DFT results

1. TiW₂Mn [#216], (110) surface, 10.8 Å film: r²SCAN (remark: doubtful) work function 4.7 eV
2. Cs₄Mg₂Pb₂AsP₃ [#42]: PET-MAD-S 1.6 (machine-learned potential) volume 33 Å³ per atom
3. TiNi₂Si₆ [#164], (101̄0) surface, 9.6 Å film: HSE calculated band gap 0.0 eV
4. ordered Hf₀.₇₅Ti₀.₂₅Se₂ [#10]: rVV10 volume 25 Å³ per atom
5. Mg₅In₂Ga [#139]: PET-OMAD-S (machine-learned potential) shear modulus (Hill average) 18.11 GPa, Young's modulus (Hill average) 47.46 GPa, elastic constant C11 62.52 GPa, elastic constant C12 28.49 GPa, elastic constant C13 33.49 GPa, elastic constant C33 58.82 GPa
6. MnFeBr4 [R-3m], Se substituting for Br (next to 3 Mn), 1 in 16: r2SCAN+rVV10 spin polarisation near the Fermi level -30.25 %, net spin moment of the cell 35.29 μB, largest spin moment on one atom 4.585 μB
7. CdAl₄SbAsP₂Se [#6]: r²SCAN calculated band gap 1.1 eV
8. ordered GeSe₀.₅Te₀.₅ [#26]: GLLB-SC electron effective mass 0.26 electron masses
9. Hg₂Zn₂OF₆ [#227]: HSE calculated widest gap near the Fermi level 2.568 eV, calculated gap between filled and empty levels 2.568 eV
10. NaLi5O6 [R32]: RPA@r2SCAN (remark: doubtful: it includes the strain energy of another functional's geometry) energy of mixing from LiO and NaO in the P-6m2 structure 52.82 meV/atom
11. ZnHg2Se3 [P1]: rev-vdW-DF2 density 7.910 g/cm³, mean distance to the nearest neighbour 2.520 Å, lattice constant a 4.242 Å, lattice constant b 7.269 Å, lattice constant c 10.32 Å, mean distance from Hg to its 2 nearest neighbours 2.594 Å
12. VTa₄NbC₆ [#156], Mn dopant on a vanadium site, 1 in 4: AM05 (remark: doubtful: it includes the strain energy of another functional's geometry) substitution energy 2.1 eV